Simulation summary

Calculations on La$_3$NiCl$_3$ (space group Pm$\bar{3}$m) with r²SCAN+rVV10 yield a maximum local magnetic moment of 0.28 μ_B, a net magnetization of 0.00 T, a magnitude of the spin polarisation of the Fermi-level density of states of 0.00 % and a FM stabilisation energy against the most favourable competing order of -20.8 meV per magnetic atom.